First-principles data

- 5-layer stack of BN in Ab Ca Ac Cb Bc stacking, anion positions in capital letters, lowest atomic plane first: r2SCAN+rVV10 (remark: not checked against measurements) interlayer adhesion energy per interface 21.44 meV/Å^2, electrostatic potential difference (vacuum above minus vacuum below) 4.7 mV, vertical 2D polarization (up is positive) 0.042 pC/m
- 5-layer stack of WS2 in AbA BcB CaC AcA CaC stacking, anion positions in capital letters, lowest atomic plane first: r2SCAN+rVV10 (remark: not checked against measurements) interlayer adhesion energy per interface 22.53 meV/Å^2, electrostatic potential difference (vacuum above minus vacuum below) -109.7 mV, vertical 2D polarization (up is positive) -0.971 pC/m
- stack of α-In2Se3 (fourfold side up), α-In2Se3 (fourfold side down) and α-In2Se3 (fourfold side down) (bottom to top) in AcBbA BaAcB AbBcA stacking, anion positions in capital letters, lowest atomic plane first: rev-vdW-DF2 (remark: not checked against measurements; rough, as the gap is nearly or fully closed) interlayer adhesion energy per interface 16.28 meV/Å^2, electrostatic potential difference (vacuum above minus vacuum below) -578.0 mV, vertical 2D polarization (up is positive) -5.118 pC/m